Calculated properties

GaAg2Y3 (space group P4/mmm) was studied in PET-OMat-S (machine-learned potential), where its Hill shear modulus equals 29.03 GPa, its Hill Young's modulus EH equals 75.66 GPa, its elastic modulus C11 equals 88.04 GPa, its elastic modulus C12 equals 57.21 GPa, its elastic modulus C13 equals 47.14 GPa and its elastic modulus C33 equals 97.03 GPa.
Within MACE-MPA-0 (machine-learned potential), GaScBaTe4 (space group P-42m) is found to have a Hill shear modulus of 11.60 GPa, a Hill Young's modulus EH of 29.08 GPa, an elastic modulus C11 of 30.29 GPa, an elastic modulus C12 of 10.11 GPa, an elastic modulus C13 of 12.35 GPa and an elastic modulus C33 of 53.29 GPa.
Within PET-MAD-S 1.6 (machine-learned potential), Ru2HfSb (space group P4/mmm) is found to have a Hill shear modulus of 75.54 GPa, a Hill Young's modulus EH of 197.4 GPa, an elastic modulus C11 of 243.1 GPa, an elastic modulus C12 of 123.7 GPa, an elastic modulus C13 of 134.3 GPa and an elastic modulus C33 of 264.2 GPa.
Within SevenNet-0 (machine-learned potential), Al3CuIrAg (space group P2/m) is found to have a Hill shear modulus of 24.32 GPa, a Hill Young's modulus EH of 67.59 GPa, a Poisson's ratio νH in the Hill approximation of 0.390, a longitudinal wave speed cL in a polycrystal of 4.367 km s⁻¹, a transverse elastic wave velocity in the polycrystal of 1.856 km s⁻¹ and an elastic Debye temperature θD of 240.9 K.
Within MACE-MPA-0 (machine-learned potential), InAgNiMg (space group F-43m) is found to have a Hill shear modulus of 25.15 GPa, a Hill Young's modulus EH of 68.91 GPa, an elastic modulus C11 of 101.4 GPa, an elastic modulus C12 of 81.51 GPa, an elastic modulus C44 of 45.91 GPa and a Poisson's ratio νH in the Hill approximation of 0.370.
Within SevenNet-0 (machine-learned potential), Ba2HgS2Br2 (space group C2/m) is found to have a Hill shear modulus of 3.61 GPa, a Hill Young's modulus EH of 9.41 GPa, a maximum phonon frequency at Γ (simulation cell) of 350.0 cm⁻¹, a Poisson's ratio νH in the Hill approximation of 0.304, a longitudinal wave speed cL in a polycrystal of 1.798 km s⁻¹ and a transverse elastic wave velocity in the polycrystal of 0.954 km s⁻¹.
AlPt2Y (space group P6_3/mmc) was studied in PET-OMat-S (machine-learned potential), where its Hill shear modulus equals 49.54 GPa, its Hill Young's modulus EH equals 131.3 GPa, its elastic modulus C11 equals 203.7 GPa, its elastic modulus C12 equals 114.3 GPa, its elastic modulus C13 equals 78.90 GPa and its elastic modulus C33 equals 185.1 GPa.
MoTi4Nb (space group P3m1) was studied in PET-OMat-S (machine-learned potential), where its Hill shear modulus equals 15.69 GPa, its Hill Young's modulus EH equals 45.25 GPa, its elastic modulus C11 equals 151.5 GPa, its elastic modulus C12 equals 136.8 GPa, its elastic modulus C13 equals 106.1 GPa and its elastic modulus C33 equals 176.7 GPa.
B2Ga2Al3P7 (space group R3m) was studied in GFN1-xTB (tight binding), where its Hill shear modulus equals 40.05 GPa, its Hill Young's modulus EH equals 104.2 GPa, its elastic modulus C11 equals 136.8 GPa, its elastic modulus C12 equals 67.39 GPa, its elastic modulus C13 equals 49.45 GPa and its elastic modulus C33 equals 179.7 GPa.
Within PET-OMAD-S (machine-learned potential), NaTlAg2Te2 (space group P-3m1) is found to have a Hill shear modulus of 14.58 GPa, a Hill Young's modulus EH of 38.01 GPa, an elastic modulus C11 of 85.26 GPa, an elastic modulus C12 of 46.56 GPa, an elastic modulus C13 of 19.32 GPa and an elastic modulus C33 of 24.49 GPa.
Within MACE-MPA-0 (machine-learned potential), CuYOSe (space group P4/nmm) is found to have a Hill shear modulus of 24.77 GPa, a Hill Young's modulus EH of 66.16 GPa, an elastic modulus C11 of 146.6 GPa, an elastic modulus C12 of 41.96 GPa, an elastic modulus C13 of 41.21 GPa and an elastic modulus C33 of 83.03 GPa.
Within PBEsol, PbZnP2 (space group I-42d) is found to have a Hill shear modulus of 33.77 GPa, a Hill Young's modulus EH of 86.24 GPa, an elastic modulus C11 of 92.85 GPa, an elastic modulus C12 of 50.19 GPa, an elastic modulus C13 of 49.43 GPa and an elastic modulus C33 of 96.03 GPa.